Computed values

At the DFT (LDA) level, IrPSe (P213) shows a lowest zone-center optical phonon frequency (negative if imaginary) of 129.2 1/cm, a ⟨ε∞⟩ of 15.87, a long-wavelength refractive index n∞ averaged over polarisation directions of 3.984 and a double refraction (ne − no) of 0.000.

At the HSE06+BSE level, wurtzite BeS shows an EB of the lowest-lying direct exciton of 0.412 eV and a refractive index at 589 nm including excitonic effects of 2.487.